AM05 run on Hf2Pt2Se3S5, sheet, +0.75% biaxial strain in its plane finished: VBM depth below vacuum = 5.68 eV
HSE06@PBE run on Pt3SeS5, sheet (remark: doubtful) finished: VBM depth below vacuum = 7.01 eV